the reaction N2H4* + I* → NH2NH* + HI* on Mo(110) by optB88-vdW//rev-vdW-DF2 (remark: the same calculation in rev-vdW-DF2 missed its lab check) → activation energy relative to the separately adsorbed reactants 2.02 eV
elementary step CH3N(CH)CH3* + O* → CH3N(C)CH3* + OH* on W(110) by rev-vdW-DF2 (remark: this method missed its lab check) → activation energy relative to the separately adsorbed reactants 1.18 eV
the reaction CH2C* + O* → CHC* + OH* on Ni(111) by RPBE//rev-vdW-DF2 → activation energy relative to the separately adsorbed reactants 1.48 eV
reaction Ru(EtCp)(dmpd)* + H* → Ru(EtCp)* + Hdmpd* on Ru(10-15), Hdmpd: 2,4-dimethyl-1,3-pentadiene, dmpd: 2,4-dimethylpentadienyl by RPBE//rev-vdW-DF2 (remark: the barrier may be far too high, as the path may not begin at the reactant's lowest pose; only an estimate, as no saddle converged) → activation energy relative to the separately adsorbed reactants 2.02 eV
the reaction MoF6* + H* → MoF5* + HF* on Si-terminated hexagonal MoSi2(10-11) by RPBE//rev-vdW-DF2 (remark: the surface itself rearranges; only an estimate, as no saddle converged) → activation energy relative to the separately adsorbed reactants 0.95 eV
elementary step Ir(CH2CHCH2)* + O* → Ir(CH2CHCH)* + OH* on Ir(111) by r2SCAN+rVV10//rev-vdW-DF2 (remark: the same calculation in rev-vdW-DF2 missed its lab check) → activation energy relative to the separately adsorbed reactants 1.46 eV
H* + RuCl2(CO)3* → HCl* + RuCl(CO)3* on Ru/Si-terminated CsCl-type RuSi(110) by RPBE//rev-vdW-DF2 → activation energy relative to the separately adsorbed reactants 0.90 eV
the reaction ScCl3* + AlI2* → AlClI2* + ScCl2* on Al/Sc-terminated Al3Sc(111) by rev-vdW-DF2 (remark: this method missed its lab check; the barrier may be too low, as DFT didn't follow the whole path; the top lies below the separated reactants or products) → activation energy relative to the separately adsorbed reactants 0.51 eV
the reaction Al(C2H5)2* + IrF6* → Al(C2H5)2F* + IrF5* on Al/Ir-terminated IrAl(110) by r2SCAN+rVV10//rev-vdW-DF2 (remark: the same calculation in rev-vdW-DF2 missed its lab check; the surface itself rearranges) → activation energy relative to the separately adsorbed reactants 0.36 eV
surface reaction Al(CH3CH(CH2)CH3)3(ads) + TiI4(ads) → Al(CH3CH(CH2)CH3)3I(ads) + TiI3(ads) on Al-terminated Al3Ti(110) by r2SCAN+rVV10//rev-vdW-DF2 (remark: the same calculation in rev-vdW-DF2 missed its lab check; may include the slab's own magnetism) → activation energy relative to the separately adsorbed reactants 0.29 eV
formation of Ir(CO)3* and CH3CHCH2* from Ir(CH2CHCH2)(CO)3* and H* on the Si-terminated (011) facet of IrSi (unit cell with b < a < c) by rev-vdW-DF2 (remark: this method missed its lab check; a much lower path may exist; DFT didn't follow the whole path) → activation energy relative to the separately adsorbed reactants 1.71 eV
reaction TiF4* + Si* → TiF3* + SiF* on Si-terminated C49-TiSi2(021) (axes a < c < b) by rev-vdW-DF2 (remark: this method missed its lab check; DFT didn't follow the whole path) → activation energy relative to the separately adsorbed reactants 0.27 eV
reaction WO2Cl2* + Si* → WO2Cl* + SiCl* on Si-terminated tetragonal WSi2(112) by RPBE//rev-vdW-DF2 (remark: the surface itself rearranges) → activation energy relative to the separately adsorbed reactants 0.70 eV
the reaction CHCCHC* + O* → CCHCC* + OH* on Co(0001) by rev-vdW-DF2 (remark: this method missed its lab check) → activation energy relative to the separately adsorbed reactants 1.58 eV
elementary step Rh(CH2CHCH2)* + O* → Rh(CH2CHCH)* + OH* on Rh(111) by rev-vdW-DF2 (remark: this method missed its lab check) → activation energy relative to the separately adsorbed reactants 1.33 eV
TaSi2(10-12) surface reaction of H2O* with O* to yield 2 OH* (terminating layer Si) by rev-vdW-DF2 (remark: this method missed its lab check; the surface itself rearranges) → activation energy relative to the separately adsorbed reactants 0.13 eV
surface reaction AlF(ads) + H(ads) → Al(ads) + HF(ads) on Al-terminated RuAl(100) by optB88-vdW//rev-vdW-DF2 (remark: the same calculation in rev-vdW-DF2 missed its lab check; a lower path, on which other bonds change too, may exist; a lower minimum lies just before the saddle) → activation energy relative to the separately adsorbed reactants 2.58 eV
the reaction Mo(NH)Cl4* + H* → Mo(NH)Cl3* + HCl* on Mo/N-terminated β-Mo2N(001) by optB88-vdW//rev-vdW-DF2 (remark: the same calculation in rev-vdW-DF2 missed its lab check; close to its periodic image, so may depend on the cell's size; only an estimate, as no saddle converged) → activation energy relative to the separately adsorbed reactants 3.03 eV
the reaction Ti(CH3CH(CH3)O)2(NH)* + H* → Ti(CH3CH(CH3)O)(NH)* + CH3CH(CH3)OH* on N/Ti-terminated TiN(100) by rev-vdW-DF2 (remark: this method missed its lab check; the saddle is only one stage's, and another may be higher; DFT didn't follow the whole path) → activation energy relative to the separately adsorbed reactants 1.50 eV
elementary step Rh(CH2CHCH2)3* + H* → Rh(CH2CHCH2)2* + CH3CHCH2* on Al/Rh-terminated RhAl(110) by optB88-vdW//rev-vdW-DF2 (remark: the same calculation in rev-vdW-DF2 missed its lab check; the saddle is only one stage's, and another may be higher; DFT didn't follow the whole path) → activation energy relative to the separately adsorbed reactants 0.74 eV
reaction Ni(tmeda)Cl* + AlH3Cl* → NiH(tmeda)Cl* + AlH2Cl* on Al/Ni-terminated NiAl(110), tmeda: tetramethylethylenediamine by RPBE//rev-vdW-DF2 (remark: the path may rise further; only an estimate, as no saddle converged; further bonds break past the saddle) → activation energy relative to the separately adsorbed reactants 2.03 eV
Langmuir–Hinshelwood step SiF(a) + H(a) → HF(a) + Si(a) on the Si-terminated (011) face of PtSi (cell edges ordered b < a < c) by r2SCAN+rVV10//rev-vdW-DF2 (remark: the same calculation in rev-vdW-DF2 missed its lab check) → activation energy relative to the separately adsorbed reactants 2.20 eV
reaction Co(tmeda)Cl2* + Si* → Co(tmeda)Cl* + SiCl* on Co/Si-terminated CoSi(100), tmeda: tetramethylethylenediamine by RPBE//rev-vdW-DF2 → activation energy relative to the separately adsorbed reactants 0.30 eV
elementary step CoCl2(ads) + Si(ads) → CoCl(ads) + SiCl(ads) on the Si-terminated (111) surface of CoSi2 by RPBE//rev-vdW-DF2 → activation energy relative to the separately adsorbed reactants 0.56 eV